Simulation summary

gaseous Mo(CO)4(N2) (name: tetracarbonyl(dinitrogen)molybdenum) was studied in ωB97X-D3(BJ), where its Hirshfeld charge of the molybdenum atom equals 0.31 e, its least positive net Hirshfeld charge on one coordinated CO equals -0.14 e, its most positive Hirshfeld charge on a single CO ligand equals -0.06 e and its Hirshfeld charge on the dinitrogen ligand equals 0.06 e.
gaseous Mo(PF3)⁺ (sextet, cation of: (trifluorophosphine)molybdenum) was studied in ωB97X-D3(BJ), where its Hirshfeld charge of the molybdenum atom equals 0.70 e, its Hirshfeld charge q(PF₃) equals 0.30 e, its Hirshfeld spin density on Mo equals 4.78 and its Hirshfeld spin population on the trifluorophosphine ligand equals 0.22.
gaseous Mo(CO)4(CNMe)⁻ (doublet, anion of: tetracarbonyl(methyl isocyanide)molybdenum) was studied in ωB97X-D3(BJ), where its Hirshfeld charge of the molybdenum atom equals 0.13 e, its least positive net Hirshfeld charge on one coordinated CO equals -0.27 e, its most positive Hirshfeld charge on a single CO ligand equals -0.21 e, its Hirshfeld charge on the methyl isocyanide ligand equals -0.20 e, its Hirshfeld spin density on Mo equals 0.31 and its min. Hirshfeld spin pop., single carbonyl ligand equals -0.04.
Within ωB97X-D3(BJ), gaseous Mo(CO)4(SMe2)⁻ (doublet, anion of: tetracarbonyl(dimethyl sulfide)molybdenum) is found to have a Hirshfeld charge of the molybdenum atom of 0.07 e, a least positive net Hirshfeld charge on one coordinated CO of -0.32 e, a most positive Hirshfeld charge on a single CO ligand of -0.27 e, a Hirshfeld charge on the dimethyl sulfide ligand of 0.10 e, a Hirshfeld spin density on Mo of 0.37 and a min. Hirshfeld spin pop., single carbonyl ligand of -0.03.
gaseous MoBr(CO)3 (name: bromotricarbonylmolybdenum) was studied in ωB97X-D3(BJ), where its Hirshfeld charge of the molybdenum atom equals 0.42 e, its Hirshfeld charge of the bromine atom equals -0.23 e, its least positive net Hirshfeld charge on one coordinated CO equals -0.09 e, its most positive Hirshfeld charge on a single CO ligand equals -0.05 e, its Hirshfeld spin density on Mo equals 0.67 and its Hirshfeld spin density on Br equals 0.05.
gaseous MoO2(OH)⁻ (singlet, anion of: hydroxodioxomolybdenum) was studied in ωB97X-D3(BJ), where its Hirshfeld charge of the molybdenum atom equals 0.34 e, its Hirshfeld partial charge of each terminal O ligand at the Mo center equals -0.52 e and its Hirshfeld charge of the hydroxo ligand equals -0.30 e.
Within ωB97X-D3(BJ), gaseous Mo(CO)5⁺ (doublet, cation of: pentacarbonylmolybdenum) is found to have a Hirshfeld charge of the molybdenum atom of 0.48 e, a least positive net Hirshfeld charge on one coordinated CO of 0.09 e, a most positive Hirshfeld charge on a single CO ligand of 0.11 e, a Hirshfeld spin density on Mo of 0.73, a min. Hirshfeld spin pop., single carbonyl ligand of 0.04 and a highest spin population of a single coordinated CO from Hirshfeld analysis of 0.11.
gaseous MoO2(acac) (name: (acetylacetonato)dioxomolybdenum) was studied in ωB97X-D3(BJ), where its Hirshfeld charge of the molybdenum atom equals 0.85 e, its Hirshfeld partial charge of each terminal O ligand at the Mo center equals -0.41 e, its stockholder (Hirshfeld) charge of the coordinated acetylacetonate equals -0.04 e, its Hirshfeld spin density on Mo equals 0.84, its Hirshfeld ρs per terminal O at the central Mo equals 0.03 and its Hirshfeld spin population on the acetylacetonato ligand equals 0.09.
Within ωB97X-D3(BJ), gaseous MoCpH(CO)⁺ (doublet, cation of: carbonyl(cyclopentadienyl)hydridomolybdenum) is found to have a Hirshfeld charge of the molybdenum atom of 0.67 e, a Hirshfeld charge of the cyclopentadienyl ligand of 0.32 e, a Hirshfeld charge on the terminal H atom bonded to the central Mo of -0.07 e, a Hirshfeld charge of the carbonyl ligand of 0.08 e, a Hirshfeld spin density on Mo of 0.83 and a Cp spin population (Hirshfeld) of 0.06.
Within ωB97X-D3(BJ), gaseous MoCl2(NCMe)⁺ (quartet, rearranged, cation of: (acetonitrile)dichloromolybdenum) is found to have a Hirshfeld charge of the molybdenum atom of 0.76 e, a Hirshfeld (stockholder) charge of each Cl atom of -0.08 e, a Hirshfeld spin density on Mo of 2.64 and a Hirshfeld spin on each Cl of 0.12.
Within ωB97X-D3(BJ), gaseous Mo(NH2) (name: amidomolybdenum) (remark: a structure keeps a stray imaginary mode) is found to have a Hirshfeld charge of the molybdenum atom of 0.23 e, a Hirshfeld fragment charge of the amide (NH2) ligand of -0.23 e, a Hirshfeld spin density on Mo of 4.83 and a Hirshfeld Nα − Nβ for the amido ligand of 0.17.
Within ωB97X-D3(BJ), gaseous Mo(NtBu)2(OH)2⁻ (doublet, anion of: bis(tert-butylimido)dihydroxomolybdenum) is found to have a Hirshfeld charge of the molybdenum atom of 0.66 e, a least positive Hirshfeld charge on one tert-butylimido ligand of -0.50 e, a most positive Hirshfeld charge on one tert-butylimido ligand of -0.46 e, a lowest Hirshfeld group charge among the hydroxyl ligands of -0.36 e, a max. Hirshfeld charge per OH ligand of -0.35 e and a Hirshfeld spin density on Mo of 0.86.
gaseous MoF5(SH) (name: pentafluoro(sulfanyl)molybdenum) was studied in ωB97X-D3(BJ), where its Hirshfeld charge of the molybdenum atom equals 1.02 e, its minimum Hirshfeld charge on a single F atom equals -0.22 e, its maximum F partial atomic charge (Hirshfeld) equals -0.18 e and its total Hirshfeld charge of the mercapto group equals 0.00 e.
gaseous MoBr2(CO)3 (name: dibromotricarbonylmolybdenum) was studied in ωB97X-D3(BJ) (remark: a ground state's spin is unsure), where its Hirshfeld charge of the molybdenum atom equals 0.41 e, its minimum Hirshfeld charge on a single Br atom equals -0.20 e, its maximum Br partial atomic charge (Hirshfeld) equals -0.17 e, its least positive net Hirshfeld charge on one coordinated CO equals -0.02 e and its most positive Hirshfeld charge on a single CO ligand equals -0.01 e.
Within ωB97X-D3(BJ), gaseous MoH(CO)3⁺ (singlet, cation of: tricarbonylhydridomolybdenum) is found to have a Hirshfeld charge of the molybdenum atom of 0.76 e, a Hirshfeld charge of the hydrogen atom of 0.02 e and a Hirshfeld fragment charge of each CO ligand of 0.07 e.
Within ωB97X-D3(BJ), gaseous MoCl3(NCMe)⁺ (triplet, cation of: (acetonitrile)trichloromolybdenum) is found to have a Hirshfeld charge of the molybdenum atom of 0.76 e, a Hirshfeld (stockholder) charge of each Cl atom of -0.05 e, a Hirshfeld charge on the acetonitrile ligand of 0.39 e, a Hirshfeld spin density on Mo of 1.51, a Hirshfeld spin on each Cl of 0.12 and a Hirshfeld spin population on the acetonitrile ligand of 0.12.